Experimentally, unstrained ZnS (zincblende, F-43m) has a hole mass of 0.59 m_e (300 K). cubic zinc sulphide (#216) (using the ZnSe cell parameters) was studied in PBE+SOC, where its reciprocal of the direction-averaged inverse hole effective mass equals 0.334 m_e.
Experimentally, ZnSe (F-43m) at ambient pressure has a hole mass of 0.6 m_e (density-of-states). zinc-blende ZnSe (#216) (under 1 GPa pressure) was studied in GLLB-SC, where its reciprocal of the direction-averaged inverse hole effective mass equals 0.274 m_e.
Within r2SCAN meta-GGA, trigonal CaAl2C2 (#164) is found to have a reciprocal of the direction-averaged inverse hole effective mass of 0.476 m_e.
Within GGA-PBEsol, HfSn3O8 (Immm) is found to have a reciprocal of the direction-averaged inverse hole effective mass of 1.561 m_e, a Hill shear modulus of 90.75 GPa, an E_VRH of 236.4 GPa, a highest zone-center phonon frequency of the computed cell of 761.6 cm^-1, a ΔH_mix relative to SnO2 (P42/mnm) and HfO2 (P42/mnm) of 16.40 meV atom⁻¹ and a polycrystalline Poisson's ratio ν (Hill average) of 0.302.
cubic ordered Mg0.75Zn0.25O (#221) ((001)-plane biaxial strain: -3%, cell clamped out of plane) was studied in PBEsol+D3(BJ) (remark: doubtful), where its reciprocal of the direction-averaged inverse hole effective mass equals 0.850 m_e.
rhombohedral NaNGeO (#160) was studied in revPBE, where its reciprocal of the direction-averaged inverse hole effective mass equals 1.635 m_e.
In the lab, unstrained SiC (3C, F-43m) shows a hole mass of 0.45 m_e. Within GFN1-xTB (tight binding), 3C-silicon carbide ((110) biaxial strain, ε = +3%) is found to have a reciprocal of the direction-averaged inverse hole effective mass of 0.754 m_e, an E_strain of 28.02 meV atom⁻¹ and a mean in-plane normal stress in the tension-positive convention of 12.72 GPa.
tetragonal ordered Cd0.5Zn0.5Se (#115) was studied in GGA-PBEsol, where its reciprocal of the direction-averaged inverse hole effective mass equals 0.164 m_e, its Hill shear modulus equals 20.63 GPa, its E_VRH equals 55.34 GPa, its elastic constant C11 equals 90.62 GPa and its elastic constant C12 equals 32.17 GPa.
Within GGA-PBEsol, rock-salt barium sulphide ((001) biaxial strain, ε = -0.5%) is found to have a reciprocal of the direction-averaged inverse hole effective mass of 0.543 m_e, a Hill shear modulus of 26.40 GPa, an E_VRH of 67.01 GPa, an E_strain of 0.677 meV atom⁻¹ and a mean in-plane normal stress in the tension-positive convention of -0.601 GPa.
Within GGA-PBEsol, wurtzite AlN (P63mc) (-1% biaxial strain in the (0001) plane) (remark: doubtful) is found to have a reciprocal of the direction-averaged inverse hole effective mass of 0.766 m_e.
cubic hafnium oxysulfide (#198) was studied in mBJ, where its reciprocal of the direction-averaged inverse hole effective mass equals 0.700 m_e.
Within GGA-PBEsol, monoclinic Cu3Al2GaO6 (#12) (remark: doubtful) is found to have a reciprocal of the direction-averaged inverse hole effective mass of 1.891 m_e.
cubic rubidium zinc fluoride (using the KZnF3 cell parameters) was studied in GGA-PBE (remark: doubtful), where its reciprocal of the direction-averaged inverse hole effective mass equals 1.145 m_e.
Within GGA-PBEsol, tetragonal Li2CaPbO4 (#121) is found to have a reciprocal of the direction-averaged inverse hole effective mass of 3.488 m_e, an elastic constant C11 of 194.9 GPa, an elastic constant C12 of 53.03 GPa, an elastic constant C13 of 45.16 GPa and an elastic constant C33 of 60.70 GPa.
Within PBE+D3, Al3P2Sb (I-4m2) (remark: doubtful) is found to have a reciprocal of the direction-averaged inverse hole effective mass of 0.276 m_e.
Within LDA+U, tetragonal ordered Ge0.5Si0.5O2 (#82) (remark: doubtful) is found to have a reciprocal of the direction-averaged inverse hole effective mass of 5.545 m_e.